At the PBEsol level, the (0 1 0) surface plane of SrTaF7 (space group P21/m) (film 3.6 angstroms in thickness) shows an electron affinity of 2.73 eV.
According to HISS, the (110) surface of Sn2OFBr (space group Cmme) (10.3 Å film) has an electron affinity of 2.78 eV.
At the mBEEF level, the (0 1 0) surface plane of Y2SSe2 (space group Immm) (film 8.4 angstroms in thickness) shows an electron affinity of 3.75 eV.
At the r2SCAN+D3(BJ)-ATM level, the (11-20) surface plane of Ba2Zn2O2SeTe (space group P3m1) (film 8.4 angstroms in thickness) shows an electron affinity of 1.76 eV.
At the HSE06 level, the (0 1 0) surface plane of In2Al3PAs4 (space group Cm) (film 6.1 angstroms in thickness) shows an electron affinity of 4.62 eV.
According to LDA, an atomically thin sheet of orthorhombic PdS2 (space group Pbca) (2 layers thick) has an electron affinity of 4.89 eV.
At the SG4 level, the (1 1 0) surface plane of Fr2KYBr6 (space group Fm-3m) (film 16.5 angstroms in thickness) shows an electron affinity of 2.08 eV.
At the r²SCAN level, the (100) surface of BaMnAs2O8 (space group C2/m) (8.1 Å film) (remark: not the ground state) shows an electron affinity of 6.00 eV.
According to rVV10, an atomically thin sheet of CdI2 (space group R-3m) (4 layers thick) has an electron affinity of 4.26 eV.
At the PBEsol level, the (010) surface of Zn4SSe3 (space group Cm) (7.9 Å film) shows an electron affinity of 3.74 eV.
According to r2SCAN+SOC, the (1 1 0) surface plane of FrPbSb (space group C2/m) (film 8.6 angstroms in thickness) has an electron affinity of 3.02 eV.
At the PBEsol level, the (1 1 0) surface plane of In6PSb5 (space group C2/m) (film 7.9 angstroms in thickness) shows an electron affinity of 4.06 eV.
According to SCAN+rVV10, the (1 1 0) surface plane of InAlAsSb (space group Pmn21) (film 15.0 angstroms in thickness) has an electron affinity of 4.01 eV.
At the EV93 level, the (11-20) surface plane of La2CoAlO6 (space group R-3) (film 8.0 angstroms in thickness) shows an electron affinity of 3.96 eV.
According to HSE12s, the (11-20) surface plane of Al3BN2P2 (space group P3m1) (film 4.9 angstroms in thickness) (remark: doubtful: this k-mesh is coarse for a metal) has an electron affinity of 3.62 eV.
At the r²SCAN level, the (11-20) surface of LaPdAs (space group P63/mmc) (4.4 Å film) shows an electron affinity of 3.32 eV.